* brookite TiO2 with 2 Y for Ti and 1 O vacancy in 8 formula units, lowest arrangement found, stress-free, space group P-1: r2SCAN+rVV10 (remark: not checked against measurements; the brookite cell is partly reconstructed; the brookite cell's phonons weren't tested) mean titanium–ligand distance 1.915 Å, ECoN(Ti) 5, mean yttrium–ligand distance 2.291 Å, ECoN(Y) 6.9